Simulation summary

DFT (r2SCAN) gives Ba2CaRuO6 (Fm-3m, #225) (remark: not the ground state) a formation enthalpy of -2.43 eV per atom. DFT (r2SCAN) gives neutral V_In (next to 1 P and 3 Sb) in In2Al4PSb5 (P1, #1) (24-atom host supercell, chemical potentials taken from the elemental phases) (remark: doubtful) a ΔEf of 2.90 eV. r2SCAN+SOC gives Mg2Pt3Pd8 (P-1, #2) an electronic DOS in a window of about ±0.4 eV centered on the Fermi energy of 0.999 states/eV per atom. AM05 gives Hf_Nb in scheelite LaNbO4 (with 25% hafnium) a net magnetic moment of the simulation cell (spin only) of 0.986 μB and a largest atomic spin magnetic moment of 0.115 μB.